* Mg-Cu compound Mg2Cu (space group #164): rSCAN electronic DOS in a window of about ±0.2 eV centered on the Fermi energy 0.326 states/eV per atom
* K2NaSmCl6 (space group Fm-3m): SCAN+rVV10 electronic DOS in a window of about ±0.2 eV centered on the Fermi energy 0.892 states/eV per atom, spin polarization around the Fermi energy 100 %, maximum atom-resolved spin moment 5.060 Bohr magnetons
* Au-Cu-Sn compound Au2CuSn4 (space group #166): r2SCAN+rVV10 electronic DOS in a window of about ±0.2 eV centered on the Fermi energy 0.382 states/eV per atom
* Zr6SiP2 (space group P-62m): r2SCAN+SOC electronic DOS in a window of about ±0.2 eV centered on the Fermi energy 0.292 states/eV per atom
* HfZrTaS6, sheet: HSE electronic DOS in a window of about ±0.2 eV centered on the Fermi energy 0.218 states/eV per atom
* indium gold arsenide (InAuAs2) (space group #12): GGA-PBEsol electronic DOS in a window of about ±0.2 eV centered on the Fermi energy 0.241 states/eV per atom, mean carrier speed at the Fermi energy 9.211 10⁵ m/s
* 1T-TiSe2 (space group P-3m1), +1.5% uniaxial strain along [1-100], other dimensions held: HSE06+D3(BJ) electronic DOS in a window of about ±0.2 eV centered on the Fermi energy 0.063 states/eV per atom
* CdI2-type ZrTe2: r2SCAN+D3(BJ) electronic DOS in a window of about ±0.2 eV centered on the Fermi energy 0.227 states/eV per atom, mean carrier speed at the Fermi energy 3.912 10⁵ m/s
* iron tin silicide (Fe6SnSi) (space group #123), uniaxial [110] strain of +3.6%: GGA-PBEsol electronic DOS in a window of about ±0.2 eV centered on the Fermi energy 0.810 states/eV per atom, spin polarization around the Fermi energy -23.23 %, maximum atom-resolved spin moment 2.612 Bohr magnetons, strain energy 3.263 meV/atom, longitudinal stress in uniaxial tension (+) or compression (−) 1.799 GPa
* copper lead telluride (Cu2PbTe3) (space group #44): GGA-PBEsol electronic DOS in a window of about ±0.2 eV centered on the Fermi energy 0.554 states/eV per atom, Voigt–Reuss–Hill shear modulus 13.23 GPa, isotropic Young's modulus in the Voigt–Reuss–Hill (VRH) scheme 36.48 GPa, polycrystalline Poisson's ratio ν (Hill average) 0.379, aggregate compressional wave velocity VP 3.144 km s⁻¹, polycrystalline shear wave velocity 1.388 km s⁻¹
* Mn7Ni (space group Pmmm), +1.5% biaxial strain in the (001) plane: r²SCAN (remark: doubtful) electronic DOS in a window of about ±0.2 eV centered on the Fermi energy 0.939 states/eV per atom, spin polarization around the Fermi energy -8.40 %, maximum atom-resolved spin moment 2.855 Bohr magnetons
* Pt-Cu-Al compound PtCu2Al3 (space group #164): HSE electronic DOS in a window of about ±0.2 eV centered on the Fermi energy 0.164 states/eV per atom
* hafnium zirconium vanadium nitride (Hf2ZrVN4) (space group #47): GGA-PBEsol electronic DOS in a window of about ±0.2 eV centered on the Fermi energy 0.435 states/eV per atom, spin polarization around the Fermi energy 16.97 %, Voigt–Reuss–Hill shear modulus 159.5 GPa, isotropic Young's modulus in the Voigt–Reuss–Hill (VRH) scheme 399.4 GPa, maximum atom-resolved spin moment 1.007 Bohr magnetons, polycrystalline Poisson's ratio ν (Hill average) 0.252
* lutetium oxide (Lu3O) (space group #193): LDA electronic DOS in a window of about ±0.2 eV centered on the Fermi energy 0.919 states/eV per atom
* GeTeS4 (space group #10): LDA electronic DOS in a window of about ±0.2 eV centered on the Fermi energy 0.126 states/eV per atom
* gadolinium palladium germanide (GdPdGe) (space group #189): HISS electronic DOS in a window of about ±0.2 eV centered on the Fermi energy 0.229 states/eV per atom, spin polarization around the Fermi energy 3.81 %, maximum atom-resolved spin moment 7.108 Bohr magnetons
* V-Ru-Co-Ga compound VRuCoGa (space group #216): r²SCAN electronic DOS in a window of about ±0.2 eV centered on the Fermi energy 0.577 states/eV per atom, mean carrier speed at the Fermi energy 2.461 10⁵ m/s, spin polarization around the Fermi energy 92.06 %, maximum atom-resolved spin moment 1.141 Bohr magnetons
* Pt-Cu compound Pt2Cu7 (space group #71): HSE electronic DOS in a window of about ±0.2 eV centered on the Fermi energy 0.315 states/eV per atom
* Rh-Ag compound Rh8Ag (space group #139), cell parameters taken from Pt8Ag: LDA electronic DOS in a window of about ±0.2 eV centered on the Fermi energy 1.685 states/eV per atom
* orthorhombic NiGe (space group Pnma), +3.6% shear strain between [100] and [001]: r²SCAN electronic DOS in a window of about ±0.2 eV centered on the Fermi energy 0.303 states/eV per atom, strain energy 6.287 meV/atom, σ_shear 4.207 GPa
* Mo (space group Fm-3m): LDA electronic DOS in a window of about ±0.2 eV centered on the Fermi energy 1.220 states/eV per atom, mean carrier speed at the Fermi energy 5.710 10⁵ m/s
* lithium oxide (LiO8) (space group #8): GGA-PBEsol electronic DOS in a window of about ±0.2 eV centered on the Fermi energy 0.287 states/eV per atom
* MnN2Se2 (space group #164): HSE electronic DOS in a window of about ±0.2 eV centered on the Fermi energy 0.124 states/eV per atom, spin polarization around the Fermi energy 86.67 %, maximum atom-resolved spin moment 3.592 Bohr magnetons
* Hf2CrZn (space group P4/mmm): MS-PBEl electronic DOS in a window of about ±0.2 eV centered on the Fermi energy 1.001 states/eV per atom, mean carrier speed at the Fermi energy 3.033 10⁵ m/s